double-layer MoSSe with AbA BcB stacking order and S-terminated outer surfaces (planes S, Mo, Se, Se, Mo, S), under a vertical pressure of 4 GPa, sites lettered from the bottom, anions in capitals by DFT (LDA) (remark: not checked against measurements) => interlayer separation measured between the facing planes of atoms 2.783 angstrom, Δφ (electrostatic potential in vacuum, above minus below) -93.3 mV, rigid-layer shear (C) mode frequency 32.6 cm^-1, layer-breathing phonon frequency with the layers treated as rigid 52.8 cm^-1, valence-band splitting Δ_v(K) between the two highest bands 123 meV, mean on-site electrostatic potential of the top layer with respect to that of the bottom layer -85.3 mV
two-layer SnSSe on SnS₂ heterostructure in the AbC AcB stacking, with Se-Sn-S sequence from the bottom in the top layer, sites lettered from the bottom, anions in capitals, strained to a common lattice by rev-vdW-DF2 (remark: not checked against measurements; sensitive to the choice of valence shells) => interlayer separation measured between the facing planes of atoms 2.951 angstrom
bilayer of H-MoSeTe (Te-Mo-Se from the bottom) on H-MoSeTe (Se-Mo-Te from the bottom) in AbA BcB stacking, sites lettered from the bottom, anions in capitals by DFT (LDA) (remark: not checked against measurements) => interlayer separation measured between the facing planes of atoms 3.455 angstrom, Δφ (electrostatic potential in vacuum, above minus below) -37.9 mV, rigid-layer shear (C) mode frequency 17.3 cm^-1, layer-breathing phonon frequency with the layers treated as rigid 25.5 cm^-1, valence-band splitting Δ_v(K) between the two highest bands 58 meV, mean on-site electrostatic potential of the top layer with respect to that of the bottom layer -32.4 mV
bilayer of GaSe-type GaInSe2 (Se-Ga-In-Se from the bottom) on SnSe2 in AbC AccA stacking, sites lettered from the bottom, anions in capitals, strained to a common lattice by optB86b-vdW (remark: not checked against measurements; sensitive to the choice of valence shells) => interlayer separation measured between the facing planes of atoms 3.085 angstrom
ZrSSe (S-Zr-Se from the top) on GaSe in the AbbA BaC stacking, sites lettered from the bottom, anions in capitals, strained to a common lattice by DFT (LDA) (remark: not checked against measurements) => interlayer separation measured between the facing planes of atoms 3.074 angstrom, Δφ (electrostatic potential in vacuum, above minus below) 6.3 mV, rigid-layer shear (C) mode frequency 12.0 cm^-1, layer-breathing phonon frequency with the layers treated as rigid 31.0 cm^-1
a parallel bilayer of GaSe-type InS on ZrSe2 in AbC AbbA stacking, sites lettered from the bottom, anions in capitals, strained to a common lattice by r²SCAN+rVV10 (remark: not checked against measurements) => interlayer separation measured between the facing planes of atoms 3.038 angstrom, Δφ (electrostatic potential in vacuum, above minus below) -2.7 mV, rigid-layer shear (C) mode frequency 15.9 cm^-1, layer-breathing phonon frequency with the layers treated as rigid 28.6 cm^-1, interlayer charge transfer (electrons moved from the lower to the upper layer) 0.45 ×10¹² cm⁻²
a parallel bilayer of MgCl2 on HfS2 in AbC AbC stacking, sites lettered from the bottom, anions in capitals, strained to a common lattice by DFT (LDA) (remark: not checked against measurements) => interlayer separation measured between the facing planes of atoms 2.923 angstrom, Δφ (electrostatic potential in vacuum, above minus below) 125.7 mV, rigid-layer shear (C) mode frequency 19.8 cm^-1, layer-breathing phonon frequency with the layers treated as rigid 39.5 cm^-1
a bilayer of SnSSe (Se-Sn-S from the bottom) on PtSe2 in AbC AbC stacking, sites lettered from the bottom, anions in capitals, strained to a common lattice by optB86b-vdW (remark: not checked against measurements; sensitive to the choice of valence shells) => interlayer separation measured between the facing planes of atoms 2.859 angstrom
bilayer of GaSe-type GaInTe2 (Te-Ga-In-Te from the bottom) on GaSe-type GaInTe2 (Te-In-Ga-Te from the bottom) in AbbA BccB stacking, sites lettered from the bottom, anions in capitals by rev-vdW-DF2 (remark: not checked against measurements; sensitive to the choice of valence shells) => interlayer separation measured between the facing planes of atoms 3.328 angstrom